DFT results

crystal  symmetry  case  functional  remark  formation energy E<sub>f</sub> [eV]
InGa2P2Sb  Cm  neutral P vacancy (next to 2 Ga and 2 In), 36-atom cell, from the pure elements  TM  doubtful: it includes the strain energy of another functional's geometry  2.5
tetragonal Ca<sub>2</sub>Au<sub>3</sub>InAl<sub>4</sub>  P-4m2  neutral antisite In on the Ca sublattice, 30-atom simulation cell, with respect to the elemental phases  DFT (r2SCAN)  -  2.6
hexagonal Au<sub>2</sub>Bi<sub>3</sub>  P6<sub>3</sub>/mmc  neutral interstitial H atom, 30-site supercell, μ_Au at the Au-rich limit  r²SCAN+SOC  doubtful: it includes the strain energy of another functional's geometry  0.8
triclinic ordered Hf<sub>0.5</sub>Zr<sub>0.5</sub>S<sub>0.75</sub>Se<sub>1.25</sub>  P1  neutral antisite Zr on the Hf sublattice (next to 6 Se), 24-atom simulation cell, with respect to the elemental phases  SevenNet-l3i5+D3(BJ) (machine-learned potential)  -  0.1
tetragonal RbBe<sub>4</sub>As<sub>3</sub>  P4/mmm  neutral Be monovacancy, 32-atom simulation cell, with respect to the elemental phases  OFR2  doubtful: it includes the strain energy of another functional's geometry  1.0
trigonal Ga<sub>6</sub>P<sub>5</sub>Sb  P3m1  neutral antisite Ga on the P sublattice (site 1 of 5), 48-atom simulation cell, with respect to the elemental phases  DFT (r2SCAN)  doubtful  1.6
Hf<sub>2</sub>PtSe<sub>3</sub>Te<sub>3</sub>  -  neutral Te monovacancy (site 1 of 3) in a sheet, 27-atom simulation cell, with respect to the elemental phases  vdW-DF3-opt2  doubtful: it includes the strain energy of another functional's geometry  0.9
Mg4Ta3TiN8  R-3m  neutral N vacancy (next to 3 Mg, 2 Ta and 1 Ti), 32-atom cell, from the pure elements  DFT (r2SCAN)  -  3.6
tetragonal Cs<sub>2</sub>CuAuCl<sub>2</sub>Br<sub>4</sub>  I4/mmm  neutral Br monovacancy, 30-atom simulation cell, with respect to the elemental phases  DFT (r2SCAN)  -  1.3
rhombohedral Pd<sub>8</sub>AuSn<sub>6</sub>  R-3  neutral Pd monovacancy (8-fold site), 30-atom simulation cell, with respect to the elemental phases  DFT (r2SCAN)  -  1.0
Ti2V2GeSi  P4mm  neutral Ge vacancy, 24-atom cell, from the pure elements  hybrid DFT (HSE06)  doubtful: it includes the strain energy of another functional's geometry  4.3
trigonal In<sub>4</sub>Ga<sub>2</sub>Se<sub>5</sub>S  P3m1  neutral In monovacancy (site 3 of 4), 36-atom simulation cell, with respect to the elemental phases  r²SCAN+D4+SOC  doubtful  3.0
hexagonal TiMoAlC  P6<sub>3</sub>mc  neutral Mo monovacancy, 32-atom simulation cell, with respect to the elemental phases  DFT-LDA  doubtful: it includes the strain energy of another functional's geometry  3.8
Sn3Pt2S10  P-3m1  neutral Sn interstitial, 45-atom cell, from the pure elements  DFT-LDA  doubtful: it includes the strain energy of another functional's geometry  0.1
rhombohedral Zr<sub>2</sub>ZnGa<sub>3</sub>  R-3m  neutral antisite Zn on the Ga sublattice, 24-atom simulation cell, with respect to the elemental phases  BEEF-vdW  doubtful: it includes the strain energy of another functional's geometry  0.2
monoclinic Ga<sub>7</sub>P<sub>4</sub>As<sub>3</sub>  Cm  neutral antisite As on the P sublattice (site 2 of 4), 42-atom simulation cell, with respect to the elemental phases  DFT-LDA  doubtful: it includes the strain energy of another functional's geometry  0.1
tetragonal YRh<sub>2</sub>As<sub>2</sub>  P4/nmm  neutral Rh self-interstitial, 30-atom simulation cell, with respect to the elemental phases  hybrid DFT (HSE06)  doubtful: it includes the strain energy of another functional's geometry  1.3
trigonal ordered GaTe<sub>0.125</sub>Se<sub>0.75</sub>S<sub>0.125</sub>  P3m1  neutral Se monovacancy (site 2 of 6), 48-atom simulation cell, with respect to the elemental phases  r²SCAN+D3(BJ)  -  3.4
rhombohedral Sc<sub>2</sub>InN  R-3m  neutral Sc monovacancy, 28-atom simulation cell, with respect to the elemental phases  SCAN+rVV10  doubtful: it includes the strain energy of another functional's geometry  3.4
tetragonal RhPd<sub>8</sub>  I4/mmm  neutral antisite Rh on the Pd sublattice (next to 10 Pd and 2 Rh), 27-site supercell, μ_Rh at the Rh-rich limit  r²SCAN+SOC  doubtful: it includes the strain energy of another functional's geometry  0.3
monoclinic TaMo<sub>3</sub>Ge<sub>7</sub>Si  Pm  neutral antisite Mo on the Ge sublattice (next to 4 Ge, 3 Mo and 1 Ta), 24-atom simulation cell, with respect to the elemental phases  hybrid DFT (HSE06)  doubtful: it includes the strain energy of another functional's geometry  2.2
triclinic ordered InAs<sub>0.5</sub>Sb<sub>0.5</sub>  P1  neutral Sb monovacancy (site 2 of 2), 32-atom simulation cell, with respect to the elemental phases  AM05  doubtful: it includes the strain energy of another functional's geometry  2.2
orthorhombic Rb<sub>2</sub>PdSe<sub>2</sub>  Immm  neutral Pd self-interstitial, 35-atom simulation cell, with respect to the elemental phases  DFT (PBEsol)  -  1.4
Hf2Nb2CN3  P4/mmm  neutral Nb-on-Hf antisite (next to 2 C and 4 N), 32-atom cell, from the pure elements  PET-OMAD-S (machine-learned potential)  -  1.3
monoclinic BaSbGaS<sub>4</sub>  P2<sub>1</sub>/m  neutral S monovacancy (site 3 of 3), 28-atom simulation cell, with respect to the elemental phases  DFT-LDA  doubtful: it includes the strain energy of another functional's geometry  1.8
VSe<sub>2</sub>H  -  neutral Se monovacancy in a sheet, 48-atom simulation cell, with respect to the elemental phases  hybrid DFT (HSE06)  doubtful: it includes the strain energy of another functional's geometry  1.8
MgPt4PdSb  P4/mmm  neutral Sb-on-Pt antisite, 28-atom cell, from the pure elements  PET-MAD-S 1.6 (machine-learned potential)  -  0.9
tetragonal CdSn<sub>2</sub>Te<sub>3</sub>  I4/mmm  neutral Sn monovacancy, 30-atom simulation cell, with respect to the elemental phases  DFT (PBEsol)  -  0.6
monoclinic ScHf<sub>2</sub>Co<sub>4</sub>Si<sub>4</sub>  C2/m  neutral antisite Hf on the Co sublattice, 33-atom simulation cell, with respect to the elemental phases  r²SCAN+rVV10  doubtful: it includes the strain energy of another functional's geometry  1.8
rhombohedral MgAg<sub>3</sub>Ga<sub>3</sub>  R-3  neutral Mg monovacancy, 28-atom simulation cell, with respect to the elemental phases  hybrid DFT (HSE06)  doubtful: it includes the strain energy of another functional's geometry  0.8
HfTi3O8  Immm  neutral Hf-on-Ti antisite (site 1 of 2), 36-atom cell, from the pure elements  MACE-MPA-0 (machine-learned potential)  -  -1.3
tetragonal CaLa<sub>5</sub>S<sub>8</sub>  I-4  neutral S monovacancy (site 1 of 2), 28-atom simulation cell, with respect to the elemental phases  hybrid DFT (HSE06)  doubtful: it includes the strain energy of another functional's geometry  4.3